We ran ωB97M-V/SMD//B3LYP-D4 on the aqueous cleavage of the Si-N bond of Si(NH2)2F-NHSiH3 (a cluster model of silicon nitride) by NH2OH (by its O) (3 added explicit waters, c(etchant) = 1 mol/L, along the associative path) (remark: this method missed its lab check; in ωB97M-V/SMD it lies below a neighboring minimum, so is no barrier from that side) and found that its relative Gibbs energy of the third transition state (hydrogen transfer, 25 °C, separated reactants = 0) is 29.6 kJ/mol, its G(TS4) − G(separated reactants) for H transfer at 25 °C is 6.1 kJ/mol, its Gibbs energy of the sixth transition state relative to the separated reactants (H transfer, 25 °C) is 12.1 kJ/mol and its Gibbs energy of the seventh transition state relative to the separated reactants (H transfer, 25 °C) is 14.3 kJ/mol.

We ran LC-ωPBE-D3(BJ)/SMD//B3LYP-D4 on the aqueous cleavage of the Si-O bond of Si(CH3)(OH)2-OH (a cluster model of a low-k organosilicate) by HF2⁻ (3 further explicit waters, etchant at 1 mol/L, associative path) (remark: this method missed its lab check) and found that its ΔG(TS3, Si–O cleavage) vs. separated reactants at 25 °C is 48.9 kJ/mol and its ΔG of the product complex vs. separated reactants (25 °C) is 9.6 kJ/mol.

When the aqueous cleavage of the B-N bond of B(OH)2-NHBH2 (a cluster model of boron nitride) by HF (3 added explicit waters, c(etchant) = 1 mol/L, along the associative path) is calculated with ωB97M-V/SMD//B3LYP-D4 (remark: this method missed its lab check; in ωB97M-V/SMD it lies below a neighboring minimum, so is no barrier from that side), the ΔG(TS3, B–N cleavage) vs. separated reactants at 25 °C is 41.0 kJ/mol.

We ran r²SCAN-D4/SMD//B3LYP-D4 on the aqueous cleavage of the Si-O bond of Si(OSiH3)F2-OSiH3 (a cluster model of SiO2) by water (helped by NH4⁺) (3 added explicit waters, c(etchant) = 1 mol/L, along the associative path) (remark: this method missed its lab check; in ωB97M-V/SMD it lies below a neighboring minimum, so is no barrier from that side) and found that its relative Gibbs energy of the third transition state (hydrogen transfer, 25 °C, separated reactants = 0) is 41.8 kJ/mol.

When Si(OH)3-H oxidation at the Si-H bond (oxidant: AcOOH, solvent: water) (stepwise oxidative pathway, 1 M etchant, 3 added explicit waters) is calculated with ωB97M-V/C-PCM//B3LYP-D4 (remark: this method missed its lab check; probably too high, as this functional overestimates saddles with a long O-O bond), the Gibbs energy of the third transition state relative to the separated reactants (H-O forms, Si-H breaks, O-O breaks and 2 H transfers, 25 °C) is 111.2 kJ/mol.

We ran PBE0-D3(BJ)/SMD//B3LYP-D4 on the aqueous cleavage of the Si-O bond of SiF3-OSO2OH (a cluster model of SiO2 in sulfuric acid) by F⁻ (3 added explicit waters, c(etchant) = 1 mol/L, along the associative path) (remark: this method missed its lab check; in ωB97M-V/SMD it lies below a neighboring minimum, so is no barrier from that side) and found that its ΔG(TS3, 2 H transfers) vs. separated reactants at 25 °C is -109.7 kJ/mol.

We ran ωB97M-V/C-PCM//B3LYP-D4 on the solution-phase oxidation by HO2⁻ of the Si–Si linkage in SiHF2–SiH3 (a cluster mimicking silicon, with water as solvent) (stepwise oxidative pathway, 1 M etchant, 3 added explicit waters) (remark: this method missed its lab check; the vibrations don't confirm a saddle) and found that its Gibbs energy of the third transition state relative to the separated reactants (Si-O forms and Si-O breaks, 25 °C) is 7.5 kJ/mol.

When the splitting in aqueous solution, by the F⁻ anion with the NH4⁺ cation, of the Si–N bond in the Si(NH2)3-NHSiH3 cluster used to model silicon nitride (3 more waters included explicitly, 1 mol dm⁻³ etchant with its components already associated, proceeds associatively) is calculated with PBE0-D3(BJ)/SMD//B3LYP-D4 (remark: this method missed its lab check; in ωB97M-V/SMD it lies below a neighboring minimum, so is no barrier from that side), the ΔG(TS3, Si–N cleavage) vs. separated reactants at 25 °C is 24.4 kJ/mol.

When the H3O⁺-promoted hydrolysis of the Si–N bond of the Si3N4 model cluster Si(NH2)2F-N(SiH3)2 in water (3 added explicit waters, c(etchant) = 1 mol/L, along the associative path) is calculated with ωB97M-V/SMD//B3LYP-D4 (remark: this method missed its lab check; in ωB97M-V/SMD it lies below a neighboring minimum, so is no barrier from that side), the ΔG(TS3, 2 H transfers) vs. separated reactants at 25 °C is -0.6 kJ/mol.

We ran ωB97M-V/C-PCM//B3LYP-D4 on the scission of the Si-N bond of Si(NH2)(OH)2-N(SiH3)2 (a Si3N4 model cluster) by OH⁻ in aqueous solution (3 added explicit waters, c(etchant) = 1 mol/L, along the associative path) (remark: this method missed its lab check; in ωB97M-V/SMD it lies below a neighboring minimum, so is no barrier from that side) and found that its relative Gibbs energy of the third transition state (hydrogen transfer, 25 °C, separated reactants = 0) is 22.8 kJ/mol.

We ran ωB97M-V/SMD//B3LYP-D4 on the aqueous cleavage of the Ga-As bond of Ga(OH)2(H2O)-AsH2 (a cluster model of GaAs) by H3PO4 (2 further explicit waters, etchant at 1 mol/L, a path on which the metal first binds the new group) (remark: this method missed its lab check; in ωB97M-V/SMD it lies below a neighboring minimum, so is no barrier from that side; includes the metal's uptake of water; the metal may hold too few waters) and found that its ΔG(TS3, Ga–As cleavage) vs. separated reactants at 25 °C is -10.9 kJ/mol.

When the breaking of the Si-O bond in a cluster model of SiO2, Si(OSiH3)(OH)2-OSiH3, on reaction with HF in the aqueous phase (1 further explicit water, etchant at 1 mol/L, associative path) is calculated with ωB97M-V/SMD//B3LYP-D4 (remark: this method missed its lab check; in ωB97M-V/SMD it lies below a neighboring minimum, so is no barrier from that side), the ΔG(TS3, Si–O cleavage) vs. separated reactants at 25 °C is 35.6 kJ/mol.

We ran r²SCAN-D4/SMD//B3LYP-D4 on the aqueous cleavage of the Si-O bond of Si(OH)F2-OSiH3 (a cluster model of SiO2) by HF2⁻ (3 further explicit waters, etchant at 1 mol/L, associative path) (remark: this method missed its lab check; in ωB97M-V/SMD it lies below a neighboring minimum, so is no barrier from that side) and found that its relative Gibbs energy of the third transition state (hydrogen transfer, 25 °C, separated reactants = 0) is -8.1 kJ/mol.

We ran PBE0-D3(BJ)/SMD//B3LYP-D4 on the aqueous cleavage of the Ge-O bond of Ge(OH)3-OSiH3 (a cluster model of SiGe's oxide) by HF2⁻ with NH4⁺ (3 more waters included explicitly, 1 mol dm⁻³ etchant with its components already associated, proceeds associatively) (remark: this method missed its lab check; the vibrations don't confirm a saddle) and found that its ΔG(TS3, Ge–O cleavage) vs. separated reactants at 25 °C is 30.1 kJ/mol.

When the aqueous cleavage of the Si-N bond of Si(NHSiH3)2(NH2)-NHSiH3 (a cluster model of silicon nitride) by OH⁻ (3 further explicit waters, etchant at 1 mol/L, associative path) is calculated with LC-ωPBE-D3(BJ)/SMD//B3LYP-D4 (remark: this method missed its lab check; in ωB97M-V/SMD it lies below a neighboring minimum, so is no barrier from that side), the ΔG(TS3, Si–N cleavage) vs. separated reactants at 25 °C is 57.5 kJ/mol.

When the aqueous cleavage of the Si-N bond of Si(NH2)3-N(CH3)SiH3 (a cluster model of SiCN) by OH⁻ (3 further explicit waters, etchant at 1 mol/L, associative path) is calculated with LC-ωPBE-D3(BJ)/SMD//B3LYP-D4 (remark: this method missed its lab check; in ωB97M-V/SMD it lies below a neighboring minimum, so is no barrier from that side), the relative Gibbs energy of the third transition state (hydrogen transfer, 25 °C, separated reactants = 0) is 57.1 kJ/mol.